First-principles data

bare Ir(111), surface Ir atom (bonded to 9 Ir, and to P of the adsorbate; 0.1 Å above the adsorbate-free surface's top heavy atom) beside intact adsorbed PH3, coverage 0.98 per nm² by r²SCAN on r²SCAN+rVV10 geometries (remark: at best metastable, as a reacted form is lower) → ground-state Bader charge of Ir -0.17 e, Bader charge on Ir in the core-hole state, including the charge of the hole -0.31 e